GaAs(100)-(2×2), ending in As-S pairs, recoil ejection of As from the surface, kick along the outward normal to the As atom, which has 2 As-Ga and 1 As-S bonds to the surface and is outermost, 1.28 nm² cell at 0 K, one trajectory after a recoil of 6.679 eV / r²SCAN molecular dynamics / mag. moment on the As (atomic spheres, 14.13 fs) 0.00 μ_B / mag. moment on the As (atomic spheres, 26.57 fs) 0.00 μ_B / mag. moment on the As (atomic spheres, 45.19 fs) 0.00 μ_B / mag. moment on the As (atomic spheres, 69.89 fs) 0.72 μ_B / mag. moment on the As (atomic spheres, 120.85 fs) 1.09 μ_B / mag. moment on the As (atomic spheres, 205.79 fs) 1.23 μ_B